Computed values

| Crystal | Symmetry | Case | Functional | Remark | Average DOS within approximately ±0.4 eV of the Fermi level [states/eV per atom] |
|---|---|---|---|---|---|
| Sc3Si | Pnma, #62 | neutral Sc vacancy (V_Sc) (12-fold site), 32-atom cell | r2SCAN meta-GGA | - | 1.148 |
| La8P3NS3 | R-3m, #166 | - | HSE06 hybrid DFT | - | 0.522 |
| V4C3 | Cmmm, #65 | neutral vanadium vacancy (Vac_V) (5-fold site), 28-atom cell | r2SCAN meta-GGA | - | 0.528 |
| In4BiTe3 | I4/mmm, #139 | I incorporated on the Te sublattice (I_Te) (site 1 of 2), 1 in 12 | HSE06 hybrid DFT | - | 0.337 |
| Al8Ge | I4/mmm | - | SCAN | doubtful | 0.429 |
| δ1-molybdenum mononitride | - | La incorporated on the Mo sublattice (La_Mo), 12.5% La | r²SCAN+rVV10+SOC | - | 0.459 |
| IrPtGe | F-43m, #216 | Pd incorporated on the Pt sublattice (Pd_Pt), 1 in 8 | DFT (PBEsol) | - | 0.344 |
| BaPd2Al | R-3m | Zn substituting for Al, 1 in 8 | DFT-LDA | - | 0.437 |
| Lu6PS4 | Cmcm, #63 | - | r²SCAN+rVV10 | - | 0.470 |
| Ti5Te4 | I4/m | Pt substituting for Ti (12-fold site), 1 in 15 | HSEsol | - | 0.539 |
| RuPdAs | F-43m, #216 | - | HSE03 | - | 0.392 |
| HfNi2B2 | I4/mmm | Zr substituting for Hf, 1 in 5 | DFT (PBEsol) | - | 0.545 |